{"formula": "NiAl2S4", "sg": "#74", "xc": "DFT-r2SCAN", "C11 [GPa]": 168, "C12 [GPa]": 37.3, "C13 [GPa]": 63.0, "C22 [GPa]": 185, "C23 [GPa]": 80.1, "C33 [GPa]": 119}
{"formula": "CsPuRuO6", "sg": "#2", "xc": "DFT-r2SCAN", "electron effective mass [m0]": 1.50}
{"formula": "Cs2CeBr2Cl4", "sg": "#139", "xc": "DFT-r2SCAN", "Eg (r2SCAN, no SOC) [eV]": 1.62}
{"formula": "Ra2SrPaO6", "sg": "#12", "xc": "DFT-r2SCAN", "radium 6d density of states at the Fermi energy per eV per radium atom": 0.037, "strontium 4d density of states at the Fermi energy per eV per strontium atom": 0.058, "protactinium 6d density of states at the Fermi energy per eV per protactinium atom": 0.003, "protactinium 5f density of states at the Fermi energy per eV per protactinium atom": 0.23, "oxygen 2p density of states at the Fermi energy per eV per oxygen atom": 0.50}